Zn_4 cluster on the clean wurtzite ZnO(10$\bar{1}$0) surface, non-reacted adsorption configuration by r²SCAN+rVV10 (remark: this method missed its lab check; the flat form isn't level) => heaped or upright minus flat-lying energy difference -0.30 eV
zircon-type HfO$_4$Si, complex formed by Al replacing Si and P replacing Si (Al$_{Si}$–P$_{Si}$), ground-state structure at each charge state q by HSEsol (remark: not checked against measurements) => V$_{rel}$ (q = 0) 2.7 Å3, strain derivative of the formation energy in charge state 0 under tensile biaxial strain in the (001) plane -31 meV/%, dE_f/dε (uniaxial stress ∥ [100], tensile ε > 0, q = 0) -15 meV/%
zinc-blende BN, complex formed by Mg replacing B and a vacancy on the B sublattice (Mg$_{B}$–V$_{B}$), most stable configuration on the diffusion path by r²SCAN (remark: the pair may not be bound; not checked against measurements) => relaxation volume ΔV$_{rel}$ of the -4 charge state, Fermi energy at the valence band edge 14.8 Å3, Ω$_{rel}$ for q = -4 with E$_F$ at the conduction-band minimum 12.7 Å3
gas-phase abstraction Pt(MeCp)(CH3)3 + CF3 → Pt(cyclo[C(CH2)CHCHCHCH])(CH3)3 + CHF3 by ωB97X-D3(BJ) => activation entropy ΔS‡ at 298 K and 1 bar for the doublet pathway from isolated reactants -153.0 J/(mol K), zero-point energy correction to the activation enthalpy from separated reactants (doublet pathway) -11.4 kJ mol⁻¹
bare AlN(10-10), C atom (in C2H6N; bonded to 3 H and N; one of 2 alike) of reacted Ta(NMe2)5 (split into C8H24N4Ta (on Al and N) and C2H6N (on Al)), coverage 0.59 per nm² by r²SCAN+rVV10 (remark: other products may be lower) => shortest C–H bond length 1.09 Å, d$_{max}$(C–H) 1.10 Å, r(C-N) 1.47 Å, vertical position with respect to the top non-H surface atom prior to adsorption 2.4 Å
ZnO (wurtzite), Na content 25% and Al content 25% of cation sites, σ = 0, single SQS configuration, Zn$_{24}$Na$_{12}$Al$_{12}$O$_{48}$ by r²SCAN (remark: not checked against measurements) => clamped static relative permittivity perpendicular to the c axis 8.50, ε$_{33}$^S (static) 8.72
reaction Ta((CH3)3CN)(HN(CH3)2)(NH2)* → Ta((CH3)3CN)(NH2)* + HN(CH3)2* on N-terminated ε-TaN(10-11) by RPBE//rev-vdW-DF2 (remark: this method puts whole depositions too far uphill) => ΔE$_{rxn}$ (species adsorbed separately) -0.63 eV
H/Si(100)-(2×1) at 1 ML coverage (one H on each dimerized Si), gain peak (mostly the symmetric stretch of H bonded to Ru and Si) in the infrared difference spectrum (after less before, reacting groups only, field normal to the surface, 20 cm-1 line width) of the step Si-H* + Ru(EtCp)(dmpd) → Si-Ru(EtCp)* + Hdmpd (dmpd = 2,4-dimethylpentadienyl), A$_{cell}$ = 1.2 nm² by r²SCAN+rVV10 (remark: the product may have lower forms) => ω$_{harm}$ 1629 1/cm
α-quartz O$_2$Si, complex formed by Sn replacing Si and a vacancy on the Si sublattice (Sn$_{Si}$–V$_{Si}$), ground-state structure at each charge state q by HSE (remark: depends on the cell's size; not checked against measurements) => P$_{min}$ (q = 0), lowest principal value of the elastic dipole tensor P$_{ij}$ (P > 0 for expansion) -14.4 eV, intermediate principal elastic dipole component, charge 0 (sign convention: positive = expansive) 3.7 eV, largest eigenvalue of the defect force-dipole tensor at charge 0 (positive when the defect expands the lattice) 6.6 eV
amorphous In-Ga oxide (In:Ga = 1:2), In atom (bonded to 5 O; to 6 O without the defect; 2.20 Å from the defect) at an O vacancy (charge 0; the missing O was bonded to 2 In and 2 Ga; nearest metals Ga at 1.5 Å, In at 1.8 Å, In at 2.2 Å, Ga at 2.5 Å and Ga at 3.7 Å) by LAK on r²SCAN geometries (remark: such values missed their lab check, which had only other elements; a learned potential made the glass) => QCC C_Q for In-115 -179 MHz
P-4m2 GaAlAs$_2$ doped with 1.4×10²¹ cm⁻³ Cd (12.5% of the Al sites), periodically doped ordered alloy, neutral impurities, r2SCAN cell parameters from before doping, excluding SOC by LAK on r²SCAN geometries (remark: the same calculation in HSE06 missed its lab check) => calculated doping-induced change in the separation of the host-like conduction and valence band edges -0.147 eV
monoclinic HfO$_2$, complex formed by Lu replacing Hf and Sn replacing Hf (Lu$_{Hf}$–Sn$_{Hf}$), charge +1, spin 1, about C1 symmetry, nucleus: Sn with 6 O at 2.00 to 2.14 Å, part of the defect, 4.49 Å from the atom with the most spin by PBEsol on HSE06 geometries (remark: the isotropic part lacks core polarization) => a$_{iso}$(¹¹⁹Sn) 47.9 MHz, ¹¹⁹Sn dipolar hyperfine coupling T (A∥ = a$_{iso}$ + 2T) 1.53 MHz